First-principles data

MgGeO3 (space group C2/m); r2SCAN meta-GGA; mass density 4.442 g/cm^3; nearest-neighbor distance averaged over all atoms 1.798 Å; cell length a 12.63 Å; lattice parameter b 3.028 Å; unit-cell parameter c 5.790 Å; β angle of the conventional unit cell 101.9 deg [experiment: MgGeO3 (ilmenite, R-3): density 4.97 g/cm³]
NiZnSi (space group Pmmm); r2SCAN meta-GGA; mass density 6.096 g/cm^3; nearest-neighbor distance averaged over all atoms 2.359 Å; cell length a 2.585 Å; lattice parameter b 3.818 Å; unit-cell parameter c 4.200 Å; average of the 10 shortest interatomic distances from the Si site 2.574 Å